low-density a-InGaZnO4 (ρ = 5.53 g/cm³), In atom (neighbours O at 2.09, 2.10, 2.13, 2.19 and 2.21 Å; H at 2.23 Å; nearest metal Ga at 2.95 Å; 2.23 Å from the defect) at an O vacancy holding two H (charge +1; as two H on metals; the missing O was bonded to 2 In, 1 Ga and 1 Zn; nearest metals Ga at 1.7 Å, Zn at 2.0 Å, In at 2.6 Å, In at 2.9 Å and Ga at 3.1 Å) by LAK on r2SCAN geometries (remark: a learned potential made the glass; the structure isn't a minimum in HSE06; this form is never the stable one in HSE06) => s-orbital spin population in the atom's PAW sphere -0.003 electrons, on-site p spin magnetisation within the PAW radius -0.003 electrons, l = 2 spin population in the atom's PAW augmentation sphere 0.003 electrons